DFT results

Compound & Case & Functional & Remark & Conduction band minimum relative to the vacuum above (at 0.53 of the way from Γ to K) [eV] & Share of the conduction band minimum on layer 1 from the bottom [%] & Share of the conduction band minimum on layer 2 from the bottom [%] & Share of the conduction band minimum on layer 3 from the bottom [%] & Share of the conduction band minimum on layer 4 from the bottom [%] & Share of the conduction band minimum on layer 5 from the bottom [%] \\
\hline
5-layer WSe$_2$ with AbA BcB AbA CaC AcA stacking & stacking sequence read from the bottom up, capital letters denote anions & r2SCAN+rVV10 & not checked against measurements & -3.789 & 3 & 8 & 24 & 42 & 23 \\